DFT results

r2SCAN meta-GGA gives NbCo<sub>2</sub>Ni [P4/mmm, #123] a saturation magnetization of 0.22 T and a spin polarization at the Fermi level of -78 %.

r2SCAN meta-GGA gives Ca<sub>2</sub>Co<sub>2</sub>Ge<sub>2</sub>C [C2/m, #12] a Ca-site V<sub>zz</sub> of -0.67 ×10²¹ V/m², an EFG asymmetry parameter η at the Ca site of 0.46, a modulus of the calcium nuclear quadrupole coupling e²Qq/h of 0.662 MHz, a highest Ca NQR frequency of 0.139 MHz, a Co-site V<sub>zz</sub> of 2.91 ×10²¹ V/m² and an EFG asymmetry parameter η at the Co site of 0.51.

r2SCAN+U predicts that LiPbPuO<sub>5</sub> [C2/c, #15] has an avg. Bader vol. (Li) of 3.3 Å³, an avg. Bader vol. (Pb) of 23.6 Å³, an avg. Bader vol. (Pu) of 13.1 Å³ and an avg. Bader vol. (O) of 16.4 Å³.

r2SCAN+rVV10 predicts that BaAgSb [P-6m2, #187] has a formation energy relative to the convex hull of 33 meV atom⁻¹, a cohesive energy (E<sub>coh</sub>) of 3.62 eV atom⁻¹, a theoretical density of 6.46 g/cm³ and a formation energy with SOC of -0.893 eV atom⁻¹.